GGA-PBEsol gives Mg6Tl3InGa6 in C2 a formation energy per atom of -0.05 eV atom⁻¹. GGA-PBEsol gives Ca₂CuF₈ in C2/m a formation energy per atom of -2.64 eV atom⁻¹. LDA gives Ti2PtAgAl2 in P-6m2 (remark: doubtful: it includes the strain energy of another functional's geometry) a formation energy per atom of -0.57 eV atom⁻¹. r²SCAN gives CsFeH₆MgRb in P3m1 a formation energy per atom of -0.29 eV atom⁻¹. GGA-PBEsol predicts that Pt3Cu in P4/mmm has a formation energy per atom of -0.06 eV atom⁻¹. PET-OMat-S (machine-learned potential) gives AgCr₄Te₈Zn in F4̄3m a formation energy per atom of -0.26 eV atom⁻¹. SevenNet-l3i5 (machine-learned potential) gives CaCl₆SbTl in P312 a formation energy per atom of -1.46 eV atom⁻¹. vdW-DF-cx predicts that BiSSc₄Te₂ in Pmmm (remark: doubtful: it includes the strain energy of another functional's geometry) has a formation energy per atom of -1.28 eV atom⁻¹. MACE-MPA-0 (machine-learned potential) predicts that AlCo₂IrY₂ in C2/m has a formation energy per atom of -0.53 eV atom⁻¹. GGA-PBEsol gives NbO₈TaTiV in Pmm2 a formation energy per atom of -2.66 eV atom⁻¹. LDA predicts that AgAu₁₀Sb₂Zn in I4/mmm (remark: doubtful: it includes the strain energy of another functional's geometry) has a formation energy per atom of 0.09 eV atom⁻¹. HSE06+D3(BJ) predicts that a sheet of NbS₄Se₂Sn₂ in C2/m (1-layer slab) (remark: doubtful: it includes the strain energy of another functional's geometry) has a formation energy per atom of -0.53 eV atom⁻¹. GGA-PBEsol predicts that YVO4 in I41/amd has a formation energy per atom of -3.13 eV atom⁻¹. r²SCAN gives AgCs₄CuNb₂S₈ in F222 a formation energy per atom of -1.28 eV atom⁻¹. GGA-PBEsol gives BeGeSb₂ in I4̄2d a formation energy per atom of 0.06 eV atom⁻¹. GGA-PBEsol gives InLiO₆Si₂ in C2/c a formation energy per atom of -2.51 eV atom⁻¹.